Compound	Space group	Functional	Result
orthorhombic Cu2MoO4	Fddd	r²SCAN	density 4.64 g/cm^3; energy above the convex hull of competing phases 52 meV per atom; cohesive energy 4.90 eV per atom
monoclinic Cd3(SH)S2Cl	C2/c	r²SCAN	density 3.99 g/cm^3; energy above the convex hull of competing phases 31 meV per atom; cohesive energy 2.72 eV per atom
monoclinic LiAu3Hf2O6	C2/m	r²SCAN	density 10.48 g/cm^3; energy above the convex hull of competing phases 100 meV per atom; cohesive energy 5.61 eV per atom
tetragonal MgIn5	I4/mcm	r2SCAN+rVV10	density 6.47 g/cm^3; energy above the convex hull of competing phases 36 meV per atom; cohesive energy 2.53 eV per atom; total density of states (TDOS) at EF 0.44 per eV per atom
triclinic PbCd2Zn4In8Se20	P1	r2SCAN+rVV10	density 5.55 g/cm^3; energy above the convex hull of competing phases 38 meV per atom; cohesive energy 3.18 eV per atom
La3Sc2Ga3O12	Ia-3d	GGA-PBEsol	density 5.75 g/cm^3; energy above the convex hull of competing phases -31 meV per atom
triclinic Bi2Zr6O15	P-1	r²SCAN	density 6.67 g/cm^3; energy above the convex hull of competing phases 23 meV per atom; cohesive energy 6.72 eV per atom
monoclinic PmSmMgSiO6	P21	r²SCAN	density 6.92 g/cm^3; energy above the convex hull of competing phases 48 meV per atom
orthorhombic V9S	Cmcm	r²SCAN	density 6.11 g/cm^3; cohesive energy 4.74 eV per atom; total density of states (TDOS) at EF 1.118 per eV per atom
monoclinic Li2IrGa6As7	C2	r2SCAN+rVV10	density 5.82 g/cm^3; energy above the convex hull of competing phases 197 meV per atom; cohesive energy 3.48 eV per atom; total density of states (TDOS) at EF 0.32 per eV per atom
triclinic IrTa3Sb12O32	P1	r²SCAN	density 7.11 g/cm^3; cohesive energy 4.92 eV per atom
trigonal BaCHF2	P-3	r2SCAN+rVV10	density 4.35 g/cm^3; energy above the convex hull of competing phases 38 meV per atom; cohesive energy 5.37 eV per atom
tetragonal NbO(AsO4)	P4/n	r2SCAN+D4	density 4.74 g/cm^3; energy above the convex hull of competing phases -51 meV per atom
Fe2P2O7	P-1	r2SCAN+U	density 3.85 g/cm^3; energy above the convex hull of competing phases -16 meV per atom
ScCo2As	Fm-3m	r²SCAN	density 7.55 g/cm^3; energy above the convex hull of competing phases 394 meV per atom; cohesive energy 4.47 eV per atom; total density of states (TDOS) at EF 0.13 per eV per atom
GdCuHg2Cd12S16	I-42m	r2SCAN+rVV10	density 5.19 g/cm^3; energy above the convex hull of competing phases 56 meV per atom; cohesive energy 3.10 eV per atom